Sr2MnZn2Sb2O2 [I4/mmm]; r2SCAN; calculated density 5.92 g/cm3; atomisation energy per atom 3.71 eV atom⁻¹; total DOS at the Fermi energy 0.049 per eV per atom
LiSr2AlSn2 [Pmc2_1]; PBE; calculated density 4.44 g/cm3; E_compound − E_competing phases -19 meV per atom; atomisation energy per atom 2.97 eV atom⁻¹; total DOS at the Fermi energy 0.17 per eV per atom
Mn4Bi3As [P-6m2]; r2SCAN; calculated density 8.44 g/cm3; E_compound − E_competing phases 60 meV per atom; atomisation energy per atom 2.93 eV atom⁻¹; total DOS at the Fermi energy 0.33 per eV per atom
monoclinic tricadmium tellurate; r2SCAN+rVV10; calculated density 7.51 g/cm3; E_compound − E_competing phases -55 meV per atom; atomisation energy per atom 3.73 eV atom⁻¹
vanadium monoarsenide (VAs) [P6_3/mmc]; PBEsol; calculated density 7.16 g/cm3; total DOS at the Fermi energy 0.67 per eV per atom; vs measured: VAs (Pnma): density 6.28 g/cm³
Cu2O(SeO4) [P-1]; r2SCAN; calculated density 4.71 g/cm3; E_compound − E_competing phases 18 meV per atom; atomisation energy per atom 3.76 eV atom⁻¹
melilite-type Y2Be2SiO7; r2SCAN; calculated density 4.42 g/cm3; E_compound − E_competing phases -18 meV per atom; atomisation energy per atom 6.81 eV atom⁻¹; vs measured: density 4280 kg/m³
Rb2MnTiCl6 [C2/m]; r2SCAN+U+rVV10; calculated density 3.09 g/cm3
Mn2NiCu2 [C2/m]; r2SCAN; calculated density 8.04 g/cm3; E_compound − E_competing phases 34 meV per atom; atomisation energy per atom 3.89 eV atom⁻¹; total DOS at the Fermi energy 0.31 per eV per atom
Na4Fe3O7 [C2]; r2SCAN+U; calculated density 3.01 g/cm3; total DOS at the Fermi energy 0.446 per eV per atom
Zn2AlCr3Te8 [R-3m]; r2SCAN; calculated density 5.92 g/cm3; E_compound − E_competing phases 16 meV per atom; atomisation energy per atom 3.01 eV atom⁻¹
Li2Mn4CdAs4 [Pmm2]; r2SCAN; calculated density 4.73 g/cm3; E_compound − E_competing phases -13 meV per atom; atomisation energy per atom 3.14 eV atom⁻¹
VO2(M1) [P21/c]; r2SCAN+U; calculated density 4.64 g/cm3; vs measured: density 4.65 g/cm³
Ge2TeS [Pc]; PBE; calculated density 5.01 g/cm3; atomisation energy per atom 3.37 eV atom⁻¹
LaSbSiO6 [P-31c]; r2SCAN; calculated density 5.62 g/cm3; E_compound − E_competing phases 33 meV per atom; atomisation energy per atom 5.83 eV atom⁻¹
Li2TiF4 [Fd-3m]; r2SCAN+U; calculated density 2.94 g/cm3; E_compound − E_competing phases 171 meV per atom
K2LaIO6 [P6_3/mmc]; r2SCAN; calculated density 4.72 g/cm3; atomisation energy per atom 4.13 eV atom⁻¹
Zr8Fe2Al9 [P-6m2]; r2SCAN; calculated density 5.26 g/cm3; E_compound − E_competing phases 14 meV per atom; atomisation energy per atom 5.08 eV atom⁻¹; total DOS at the Fermi energy 0.55 per eV per atom
Gd(OH)3·H2O [P2_1]; r2SCAN+rVV10; calculated density 4.66 g/cm3; atomisation energy per atom 4.52 eV atom⁻¹
AgCuCl2 [P2/m]; r2SCAN+rVV10; calculated density 4.83 g/cm3; E_compound − E_competing phases 58 meV per atom; atomisation energy per atom 3.08 eV atom⁻¹
Li4CdSn2S7 [Cc]; r2SCAN; calculated density 3.15 g/cm3; E_compound − E_competing phases 1 meV per atom; atomisation energy per atom 3.50 eV atom⁻¹; vs measured: density 3.208 g/cm³ (monoclinic, X-ray density)
Ag5Hg2Cl9 [I4/mmm]; r2SCAN; calculated density 5.36 g/cm3; E_compound − E_competing phases 93 meV per atom; atomisation energy per atom 2.27 eV atom⁻¹
Sm7Ag33In8 [F-43m]; r2SCAN; calculated density 9.45 g/cm3; E_compound − E_competing phases 30 meV per atom; total DOS at the Fermi energy 0.31 per eV per atom
Pr5C2Cl9 [P-1]; r2SCAN+rVV10; calculated density 4.57 g/cm3; E_compound − E_competing phases -11 meV per atom